DFT results

When Ni on the Cu site (NiCu) in YbPdCu$_{4}$ (F$\bar{4}$3m, no. 216) (1-in-16 replacement) is calculated with AM05 (remark: doubtful: it includes the strain energy of another functional's geometry), the substitutional energy is 0.0 eV.
When Ti substituting for Mo in Mo (Im-3m) (1 in 32) is calculated with hybrid DFT (HSE06) (remark: doubtful), the substitutional energy is -0.9 eV.
We ran optB88-vdW on Hf substituting for Zr (3-fold site) in Zr3AlC2 MAX phase (P63/mmc) (1 in 24) (remark: doubtful: it includes the strain energy of another functional's geometry) and found that its substitutional energy is 0.0 eV.
When Ca on the Na site (CaNa) (next to 4 F and 2 H) in Na$_{4}$HF$_{3}$ (Pm$\bar{3}$m, no. 221) (1-in-16 replacement) is calculated with hybrid DFT (HSE06) (remark: doubtful: it includes the strain energy of another functional's geometry), the substitutional energy is 1.7 eV.
We ran hybrid DFT (HSE06) on Li on the Al site (LiAl) in purple plague (AuAl$_{2}$) (Fm$\bar{3}$m, no. 225) (1-in-32 replacement) (remark: doubtful) and found that its substitutional energy is 0.3 eV.
We ran MS0 on V substituting for Cr in Sc2CrH6 (Fm-3m) (1 in 4) and found that its substitutional energy is 0.9 eV.
When Ba on the La site (BaLa) in LaScGa$_{2}$ (P4/mmm, no. 123) (1-in-8 replacement) is calculated with hybrid DFT (HSE06) (remark: doubtful: it includes the strain energy of another functional's geometry), the substitutional energy is 1.1 eV.
We ran DFT (PBEsol) on P substituting for C (site 3 of 3) in Sn3Si4C3 (P1) (1 in 9) and found that its substitutional energy is -0.8 eV.
We ran hybrid DFT (HSE06) on Zr on the Zn site (ZrZn) in ilmenite-type ZnSnO$_{3}$ (1-in-8 replacement) (remark: doubtful: it includes the strain energy of another functional's geometry) and found that its substitutional energy is -3.3 eV.
We ran DFT (PBEsol) on Nb on the Au site (NbAu) in A15 Ta$_{3}$Au (1-in-8 replacement) and found that its substitutional energy is -0.4 eV.
We ran DFT (r2SCAN) on O on the N site (ON) (site 2 of 3) in In$_{2}$Ga$_{3}$N$_{5}$ (I$\bar{4}$m2, no. 119) (1-in-25 replacement) and found that its substitutional energy is -1.8 eV.
We ran optB88-vdW on P on the Se site (PSe) in MgZn$_{3}$Se$_{4}$ (P$\bar{4}$3m, no. 215) (1-in-16 replacement) (remark: doubtful: it includes the strain energy of another functional's geometry) and found that its substitutional energy is 2.2 eV.
When La on the Y site (LaY) (site 1 of 3) in Y$_{3}$Sc$_{2}$In$_{2}$N$_{7}$ (R3m, no. 160) (1-in-9 replacement) is calculated with r2SCAN-L (remark: doubtful: it includes the strain energy of another functional's geometry), the substitutional energy is 1.4 eV.
When Ga on the Zn site (GaZn) (site 2 of 2) in CdHgZn$_{2}$Se$_{4}$ (P1, no. 1) (1-in-8 replacement) is calculated with DFT (PBEsol), the substitutional energy is 0.9 eV.
When Au substituting for Co in Co2CuSi2 (P4/mbm) (1 in 12) is calculated with r2SCAN+rVV10, the substitutional energy is 2.6 eV.
When In on the Zn site (InZn) in MgHg$_{2}$ZnS$_{4}$ (R3m, no. 160) (1-in-4 replacement) is calculated with DFT (PBEsol) (remark: doubtful), the substitutional energy is 0.9 eV.